Computed values

crystal & theory & remark & rate per path of hopping along the step's foot (25 °C) [s⁻¹] & rate per path of hopping along the step's foot (100 °C) [s⁻¹] & rate per path of hopping along the step's foot (250 °C) [s⁻¹] & rate per path of hopping along the step's foot (400 °C) [s⁻¹] \\
\hline
Zr/Ni(100), single adatom at a close-packed step & transition-state theory on RPBE & the same calculation in r2SCAN+rVV10 missed its lab check on barriers; the adatom is metastable, as it's lower once it enters or rearranges the surface & 2.2e+07 & 2.2e+08 & 3.1e+09 & 1.4e+10 \\
a single Zr adatom at an A step (with a square microfacet) of Pd(111) & transition-state theory on RPBE with PBEsol's prefactor & the same calculation in r2SCAN+rVV10 missed its lab check on barriers; the adatom is metastable, as it's lower once it enters or rearranges the surface; the slab's magnetism may be an artefact & 1500 & 110000 & 1.6e+07 & 2.5e+08 \\